First-principles data

Within DD-PBE0 on HSE06 geometries, a defect pair of zinc at the gallium position and magnesium at the gallium position in GaP (charge -1, spin 1/2, about Cs symmetry, nucleus: P with 2 Ga at 2.32 Å, 1 Zn at 2.36 Å and 1 Mg at 2.52 Å, with the most spin) (remark: probably depends on the cell's size) is found to have a Voronoi spin population of the atom of 0.242 electrons.

Fe on Si's site in 3C-SiC (F-43m) (3C polytype, charge -1, spin 5/2, about Td symmetry, nucleus: Si with 4 C at 1.85 to 1.89 Å, 3.08 Å from the atom with the most spin, mean of 12 alike) was studied in PBEsol on HSE06 geometries, where its Voronoi spin population of the atom equals 0.030 electrons.

Within HSE06, a defect pair of the nitrogen interstitial and tantalum at the hafnium position in m-HfO₂ (charge -3, spin 1/2, about C1 symmetry, nucleus: Ta with 6 O at 1.98 to 2.33 Å and 1 N at 2.10 Å, part of the defect and with the most spin) is found to have a Voronoi spin population of the atom of 0.660 electrons, an atomic s spin population ρs (PAW sphere) of 0.103 electrons, a p contribution to the site's PAW-sphere spin magnetisation of 0.002 electrons, an atomic d spin population ρd (PAW sphere) of 0.639 electrons and a f-electron spin density integrated over the atomic PAW sphere of 0.001 electrons.

Within HSE06, Cr on La's site in hexagonal La2O3 (P-3m1) (charge +1, spin 1, about C3v symmetry, nucleus: Cr with 4 O at 1.77 to 1.82 Å, part of the defect and with the most spin) is found to have a Voronoi spin population of the atom of 1.895 electrons, an atomic s spin population ρs (PAW sphere) of 0.018 electrons, a p contribution to the site's PAW-sphere spin magnetisation of 0.007 electrons and an atomic d spin population ρd (PAW sphere) of 1.875 electrons.

Within r2SCAN on HSE06 geometries, a defect pair of scandium at the hafnium position and scandium at the hafnium position in ordered Hf₀.₅Zr₀.₅O₂ (Pc, #7) (polar orthorhombic phase, Hf and Zr in alternate (001) planes, charge -1, spin 1/2, about C1 symmetry, nucleus: Sc with 7 O at 2.11 to 2.31 Å, part of the defect, 2.15 Å from the atom with the most spin) (remark: this charge is never the stable one) is found to have a Voronoi spin population of the atom of -0.013 electrons.

Within r2SCAN on HSE06 geometries, Pd on Ti's site in rutile TiO2 (P42/mnm) (charge -2, spin 1, about D2h symmetry, nucleus: Ti with 6 O at 1.86 to 2.03 Å, 3.53 Å from the atom with the most spin, mean of 4 alike) is found to have a Voronoi spin population of the atom of 0.028 electrons.

Within PBEsol on HSE06 geometries, tantalum at the zirconium position in monoclinic ZrO₂ (P2₁/c, #14) (charge 0, spin 1/2, about C1 symmetry, nucleus: Ta with 7 O at 2.01 to 2.23 Å, part of the defect and with the most spin) is found to have a Voronoi spin population of the atom of 0.477 electrons.

A defect pair of sulfur at the oxygen position and phosphorus at the silicon position in quartz (SiO₂) (P3₂21, #154) (charge 0, spin 1/2, about C1 symmetry, nucleus: Si with 4 O at 1.61 to 1.63 Å, 3.09 Å from the atom with the most spin) was studied in HSE06 (remark: this charge is never the stable one), where its Voronoi spin population of the atom equals 0.004 electrons, its atomic s spin population ρs (PAW sphere) equals 0.002 electrons and its p contribution to the site's PAW-sphere spin magnetisation equals 0.002 electrons.

Within PBEsol on HSE06 geometries, Mg on Al's site next to Si on Al's site in alpha-Al2O3 (R-3c) (charge -1, spin 1/2, about C1 symmetry, nucleus: Si with 3 O at 1.69 to 1.74 Å, part of the defect and with the most spin) (remark: this charge is never the stable one) is found to have a Voronoi spin population of the atom of 0.464 electrons.

Within PBEsol on HSE06 geometries, a defect pair of substitutional indium and substitutional gold in Si (charge -1, spin 1/2, about Cs symmetry, nucleus: Si with 4 Si at 2.36 Å, 3.82 Å from the atom with the most spin, mean of 2 alike) is found to have a Voronoi spin population of the atom of 0.028 electrons.

A defect pair of hafnium at the aluminum position and carbon at the nitrogen position in AlN (charge -1, spin 1/2, about Cs symmetry, nucleus: C with 3 Al at 1.90 to 1.91 Å and 1 Hf at 2.05 Å, part of the defect, 2.05 Å from the atom with the most spin) was studied in PBEsol on HSE06 geometries, where its Voronoi spin population of the atom equals 0.017 electrons.

Ge on Y's site next to a vacancy of Y in cubic Y2O3 (Ia-3) (charge -1, spin 1/2, on the Y site with 6 O at a mean 2.28 Å and the Y site with 6 O at a mean 2.28 Å, about C1 symmetry, nucleus: Y with 6 O at 2.24 to 2.33 Å, 5.05 Å from the atom with the most spin) was studied in PBEsol on HSE06 geometries (remark: this charge is never the stable one), where its Voronoi spin population of the atom equals 0.002 electrons.

Within r2SCAN on HSE06 geometries, Al on Si's site next to P on Si's site in HfSiO4 (I41/amd) (charge +1, spin 1/2, about Cs symmetry, nucleus: Hf with 8 O at 2.06 to 2.29 Å, 2.2 Å from the atom with the most spin) is found to have a Voronoi spin population of the atom of -0.010 electrons.